Calculated properties

When Mg6AuZn [I4/mmm, tetragonal] is calculated with mBEEF (remark: doubtful: it includes the strain energy of another functional's geometry), the energy of formation is -0.22 eV/atom.
When CaRhBi2 [P4/nmm, tetragonal] is calculated with DFT (PBEsol), the energy of formation is -0.51 eV/atom.
When CaYO4 [Cm, monoclinic] is calculated with DFT (PBEsol), the energy of formation is -2.45 eV/atom.
We ran rev-vdW-DF2 on BaMg5Al2 [Immm, orthorhombic] (remark: doubtful: it includes the strain energy of another functional's geometry) and found that its energy of formation is -0.12 eV/atom.
When ScPdGa [Pnma] is calculated with DFT (PBEsol), the energy of formation is -0.89 eV/atom.
We ran r2SCAN meta-GGA on Sc2BiTe [R-3m] and found that its energy of formation is -1.08 eV/atom.
When Al2SnTe [I-42d, tetragonal] is calculated with MS2 (remark: doubtful: it includes the strain energy of another functional's geometry), the energy of formation is -0.15 eV/atom.
We ran PET-OMat-S (machine-learned potential) on Sn3TeSeS2 [P-1] and found that its energy of formation is -0.33 eV/atom.
We ran r2SCAN meta-GGA on K4ZnSb2 [R-3m, rhombohedral] and found that its energy of formation is -0.57 eV/atom.
We ran HSE06 hybrid DFT on RbVN2 [I-42d, tetragonal] and found that its energy of formation is -0.84 eV/atom.
When Cs2Al2P2S [C2/m, monoclinic] is calculated with PET-OMAD-S (machine-learned potential), the energy of formation is -0.81 eV/atom.
We ran DFT (PBEsol) on Pt5Ag4 [I4/mmm, tetragonal] and found that its energy of formation is 0.03 eV/atom.
When Cu2CdGeSeTe3 [Cm, monoclinic] is calculated with PET-OMat-S (machine-learned potential), the energy of formation is -0.22 eV/atom.
When Ni2Sn3 [R-3c, rhombohedral] is calculated with DFT-LDA, the energy of formation is -0.10 eV/atom.
When Ca2CoMoO6 [I4/m, tetragonal] is calculated with DFT (PBEsol), the energy of formation is -2.31 eV/atom.
We ran HSE06 hybrid DFT on V4Mo4Cr [I4/mmm, tetragonal] (remark: doubtful: it includes the strain energy of another functional's geometry) and found that its energy of formation is 0.01 eV/atom.
When Sr4SnO6 [R-3c, rhombohedral] is calculated with optPBE-vdW, the energy of formation is -2.74 eV/atom.
We ran DFT (PBEsol) on Ti3Mo [Imma, orthorhombic] and found that its energy of formation is 0.00 eV/atom.
When RuCoNi [I4mm, tetragonal] is calculated with DFT (PBEsol), the energy of formation is 0.13 eV/atom.
We ran SevenNet-l3i5+D3(BJ) (machine-learned potential) on Sc4GeO8 [C2/m, monoclinic] and found that its energy of formation is -3.09 eV/atom.
We ran PET-OMat-S (machine-learned potential) on Cu4C4N4SeS3 [R3m, rhombohedral] and found that its energy of formation is 0.12 eV/atom.
When RbZnAuTe2 [Cmme, orthorhombic] is calculated with r2SCAN meta-GGA, the energy of formation is -0.67 eV/atom.
When Y3In3Se5S [Cm, monoclinic] is calculated with r2SCAN meta-GGA, the energy of formation is -1.52 eV/atom.
We ran HSE06 hybrid DFT on LuPdPb [P-62m, hexagonal] and found that its energy of formation is -0.85 eV/atom.
We ran MS0 on LaRhBN [P4/nmm, tetragonal] (remark: doubtful: it includes the strain energy of another functional's geometry) and found that its energy of formation is -1.16 eV/atom.
When Ga2AlAsSb2 [C222] is calculated with SCAN (remark: doubtful: it includes the strain energy of another functional's geometry), the energy of formation is -0.25 eV/atom.
We ran rev-vdW-DF2 on LaPdGe2 [Cmcm, orthorhombic] (remark: doubtful: it includes the strain energy of another functional's geometry) and found that its energy of formation is -0.80 eV/atom.
We ran PET-OMat-S (machine-learned potential) on Zr3N4 [R-3m] and found that its energy of formation is -1.58 eV/atom.
When BaIr8P4 [I4/m] is calculated with PET-OMat-S (machine-learned potential), the energy of formation is -0.50 eV/atom.
When LaCoPdP2 [P4/nmm, tetragonal] is calculated with DFT (PBEsol), the energy of formation is -1.14 eV/atom.
When MgSbTe2Br [C2/m, monoclinic] is calculated with GAM, the energy of formation is -0.45 eV/atom.
We ran SCAN+rVV10 on Au3VSe4 [P-43m] and found that its energy of formation is -0.26 eV/atom.